DFT results

Formula	Symmetry	Method	Result
LuRhGe	Pnma, orthorhombic	GGA-PBE	heat of formation -1.0 eV atom⁻¹
tricalcium magnesium disilicate	C2/c, monoclinic	DD-r2SCANH	calculated bandgap 8.7 eV